Calculated properties

Calculations on the Σ5 (310)[001] symmetric tilt coincidence-site-lattice boundary in CsCl-type RhAl with Cl occupying the Al site (substituting for Al 1.2 Å from the boundary plane, one solute atom per 0.84 nm²) with r2SCAN meta-GGA (remark: not checked against measurements) yield an E_seg relative to a substitutional site in bulk RhAl (negative if bound) of -1.33 eV.